Computed values

Pt(111) in contact with SiC(110) (zinc blende structure)
functional: r2SCAN+rVV10 with HSE06 band edges
electron barrier: 0.97 eV
expt.: Pt on SiC (3C): Schottky barrier for electrons = 1.35 eV (n-type, after sintering up to 800 C, interface reacted to silicide and carbide)

Ti₃AlN(111) covered by Hf(0001)
functional: r2SCAN+rVV10
work of separation: 4.09 J/m²
shortest distance across: 2.10 Å
contact potential: -0.41 eV

film of B(101̄1) on SnSe₂(0001)
functional: r2SCAN+rVV10 with HSE06 band edges
valence offset (film less substrate): 0.96 eV
conduction offset (film less substrate): 1.74 eV

Pd₇Se₄(100) covered by Ni₃C(112̄3)
functional: r2SCAN+rVV10
work of separation: 2.65 J/m²
shortest distance across: 2.06 Å
contact potential: 0.19 eV

Ta₂Zr₂O₉ deposited on Ge₇Sn
functional: r²SCAN
remark: a learned potential made the glass; this method failed its lab check
insulator density: 6.254 g/cm³
insulator's optical permittivity: 4.120

interface of CaSnO₃ with KTaO₃ grown on Sr₀.₅Pb₀.₅TiO₃(001)
functional: a dielectric-dependent hybrid with spin–orbit coupling
remark: this method failed a lab check: barrier for electrons
electron barrier from the first layer into the second: -0.744 eV

Mg3La on ZnO(10-10)
functional: r²SCAN
interface energy: -3.35 J/m²

film of CdSiAs₂(110) on La₂O₂S(011̄1)
functional: r2SCAN+rVV10 with HSE06 band edges
valence offset (film less substrate): 1.74 eV
conduction offset (film less substrate): -0.89 eV